{"compound": "B diffusion along the Σ5 (210)[001] symmetric tilt grain boundary in fcc Cu", "method": "DFT-PBEsol", "remark": "the same calculation in r2SCAN missed its lab check", "solute segregation energy from the preferred site in bulk copper (negative for binding) [eV]": -1.68}